Calculated properties

r2SCAN on r2SCAN+rVV10 geometries gives a surface Ta atom (bonded to 10 Ta, and to C and Ru of the adsorbate; level with the adsorbate-free surface's top heavy atom; one of 3 alike) beside the adsorbed product of the step Ru(dmbd)(CO)3 → Ru(dmbd)(CO)2* + CO* (dmbd = 2,3-dimethylbutadiene) on clean Ta(110) (adsorption density 0.81 nm⁻²) (remark: the product may have lower forms) a Bader charge of Ta (ground state) of 0.39 e, a Bader charge of Ta (with the core hole, counting its charge) of -0.38 e and a range of the initial-state Ta 4f7/2 shifts over the like atoms (highest less lowest) of 0.31 eV.